Simulation summary

The (100) surface of BaAuAl2Ge (I4mm) (13.3 Å film) was studied in SOGGA, where its near-Fermi-level density of states (DOS, window half-width ≈ 0.2 eV) equals 0.448 states/eV per atom.
Within PBEsol, the (010) ScZr5Rh6 surface (Cmmm) (film thickness 6.9 Å) is found to have a work function of 4.04 eV.
Within HSE06, AlFe9Si6 (C2/m) (large pair separation) (remark: doubtful: it includes the strain energy of another functional's geometry) is found to have a pair interaction energy E_int (negative values indicate attraction) of -0.052 eV.
Within LDA, a two-dimensional (2D) nanosheet of Hf2SSe3 (P21/m) (2 monolayers) is found to have an ionisation energy of 5.87 eV.
Within r2SCAN, H_{i}⁰ in Cu3P2O8 (R3) (calculated in a cell of 26 atoms) (remark: not the ground state) is found to have a net μ_spin per cell of 5 Bohr magnetons and a largest local magnetic moment (spin contribution) of 0.639 Bohr magnetons.
Within r2SCAN, In_{V} in V2PdAuS4 (P-3m1) (on 1 of 8 sublattice sites) (remark: doubtful) is found to have a ΔE_sub of 3.87 eV.
Within optPBE-vdW, Y5Ir2O12 (C2/m) (remark: doubtful: it includes the strain energy of another functional's geometry) is found to have an E_f of -2.85 eV/atom.
Within r²SCAN+D3(BJ)-ATM, the (110) rutile vanadium dioxide surface (film thickness 12.8 Å) is found to have a work function of 5.73 eV. As measured, VO2 (P21/c) has a work function of 4.81 eV.